SrSc2ZrS6 in P-31m by r2SCAN meta-GGA => net magnetic moment 0.00 μB/atom
cinnabar-type HgSe in P3221 by optB86b-vdW => net magnetic moment 0.00 μB/atom
BBeZr in P63/mmc, hexagonal by r2SCAN meta-GGA => net magnetic moment 0.00 μB/atom
BBeMg2Ru2 in F222, orthorhombic by r2SCAN meta-GGA => net magnetic moment 0.00 μB/atom